DFT results

compound	symmetry	case	functional	remark	result
cubic triniobium aluminide	#223	freestanding 1.24 nm (100) film, 9 atomic layers, both faces Al/Nb-terminated, 300 K, current along the less conductive in-plane <100> axis	PBEsol + non-self-consistent spin-orbit coupling on rescaled r2SCAN geometries	not checked against measurements; functionals differ widely on its moments	ballistic conductance per width 7.41 G₀/nm; ballistic conductance per cross-sectional area 0.468 ×10¹⁵ S/m²; ratio to the bulk's ballistic conductance per area 0.518; ratio to the bulk's conductivity (at the same constant relaxation time) 0.360
Ir	Fm-3m	cleavage through a sheet of interstitial O in the (111) plane, 3.91 O per nm² or 1 per 4 primitive cells of the plane, neutral cell, cut between atomic planes 2.22 Å apart, with O on the relaxed surface after cleaving	r²SCAN	-	Bader charge of O -0.81 e; shortest O-Ir distance 2.044 Å; height of O above the outermost host atom 1.26 Å
amorphous Ga-Zn-O with Ga:Zn = 1:5	-	Zn atom (with a share of the trapped electrons; neighbours O at 1.97, 1.98 and 2.16 Å; nearest metal Zn at 2.48 Å; 1.66 Å from the defect) at an O vacancy holding one H (charge -1; as H on metal; the missing O was bonded to 4 Zn; nearest metals Zn at 1.6 Å, Zn at 1.7 Å, Zn at 1.7 Å, Zn at 2.2 Å and Zn at 3.5 Å)	r²SCAN	such values missed their lab check; a learned potential made the glass; metals trap two of the electrons, and in HSE06 such forms are almost never as stable as charge +1	quadrupole coupling C_Q of ⁶⁷Zn 19.7 MHz; field-gradient asymmetry η 0.78
wet-etch cleavage of the Si–P bond of Si(OH)3–PH2 (Si:P cluster model) by OH⁻(aq)	-	3 further explicit waters, etchant at 1 mol/L, associative path	LC-ωPBE-D3(BJ)/SMD//B3LYP-D4	this method missed its lab check; the change with temperature is unreliable	log10 of the Eyring rate per bond in s⁻¹ (80 °C, 1 mol/L of etchant) 4.3
a-In–Ga–Zn–O with cation ratio In:Ga:Zn = 1:4:1	-	H atom (neighbours Ga at 1.59 Å (which has 3 O), Ga at 1.93 Å (5 O); nearest O at 2.46 and 2.58 Å) at an O vacancy holding one H (charge -1; as H on metal; the missing O was bonded to 1 In and 3 Ga; nearest metals Ga at 1.8 Å, Ga at 2.0 Å, In at 2.5 Å, Ga at 2.5 Å and Ga at 3.1 Å)	LAK on r2SCAN geometries	such values missed their lab check, which had only other elements; a learned potential made the glass; metals trap two of the electrons, and in HSE06 such forms are almost never as stable as charge +1	quadrupole coupling C_Q of ²H 0.089 MHz; field-gradient asymmetry η 0.12
CuAu-I ordered InGaAs2	P-4m2	Pd on Ga's site, net spin 0 μB at charge +1 and 1 μB at charge 0	DD-r2SCAN	from an extrapolated curve; such barriers missed their lab check, and real ones can be far lower	classical capture barrier from the configuration-coordinate curves (electron capture at charge +1) 0.79 eV
β-Si3N4(0001) with 6.0 NH2 and 6.0 NH per nm²	-	reaction N-H* + GeH4 → N-GeH3* + H2 (first ligand exchange), 1.50 nm² cell	transition-state theory on rev-vdW-DF2//r2SCAN+rVV10	r2SCAN+rVV10 missed its lab check on barriers	log10 of the rate of crossing the barrier in s⁻¹ (from the gas at 1 Torr, per free site, 100 °C) -19.6; log10 of the rate of crossing the barrier in s⁻¹ (from the gas at 1 Torr, per free site, 200 °C) -15.0; log10 of the rate of crossing the barrier in s⁻¹ (from the gas at 1 Torr, per free site, 300 °C) -12.0; log10 of the rate of crossing the barrier in s⁻¹ (from the gas at 1 Torr, per free site, 400 °C) -9.8; log10 of the rate constant of crossing the barrier in s⁻¹ (from the adsorbed state, 100 °C) -12.0; log10 of the rate constant of crossing the barrier in s⁻¹ (from the adsorbed state, 200 °C) -7.0
α-quartz SiO2	P3221	Sn on Si's site next to a vacancy of Si, net spin 0 μB at charge -2 and 1 μB at charge -3	HISS	the same atoms are lower as another defect; it has rearranged away from the named sites; one charge is never the lowest (negative U); an unsure charge correction	mass-weighted displacement ΔQ between the charge states (-2/-3) 10.75 amu^½ Å; largest displacement of an atom between the charge states (-2/-3) 1.23 Å
amorphous In-Ga-O with In:Ga = 1:5	-	O atom (neighbours Ga at 1.88 Å (which has 5 O), Ga at 1.90 Å (5 O), Ga at 1.97 Å (4 O); 2.43 Å from the defect) at interstitial H (charge -1; as H on metal; nearest metals Ga at 1.6 Å, Ga at 1.7 Å, Ga at 2.7 Å, Ga at 3.1 Å and Ga at 3.1 Å)	r²SCAN	such values missed their lab check; a learned potential made the glass; usually not the lowest form at this charge	quadrupole coupling C_Q of ¹⁷O 5.79 MHz; field-gradient asymmetry η 0.42
the reaction SiHCl3* → SiHCl2* + Cl* on Si-terminated tetragonal MoSi2(112) precovered with 5.6 I per nm²	-	1.24 nm² cell	harmonic transition-state theory on RPBE//rev-vdW-DF2	the barrier may be too high, as the path starts above the reactants' lowest state; the surface itself rearranges; the layer rearranges into a higher form than its reference, and a lower one may exist; the search may have missed a lower arrangement of the layer	log10 of the reaction probability per collision from the gas (300 °C, if the layer doesn't block it) -31.7
hydroxylated α-Al2O3(0001) slab carrying 15.3 bridging OH groups per square nanometre	-	reaction O-H* + LaCp3 → O-La(C5H5)2* + CpH (first ligand exchange), 1.37 nm² cell	HSE06-D3(BJ)//r2SCAN+rVV10	not checked against measurements	reaction energy (from the separated reactants to the separated products) -0.91 eV; reaction energy (from the separated reactants to the adsorbed products, before desorption) -1.38 eV; desorption energy of the gaseous product 0.47 eV
DB_As (back bonds to two Ga and one In) near the interface of Al2O3 with (110)-oriented In0.5Ga0.5As	-	1.1 Å into the In0.5Ga0.5As from interface 2, the lower (110) face of In0.5Ga0.5As against Al2O3, total charge 0, reaction: As-H → bare As + H on a nearby anion	HSE	one path at one site in one model; an end point may not be fully relaxed; more than one step, with one saddle converged; the path dips below its start; not checked against measurements	forward barrier 0.91 eV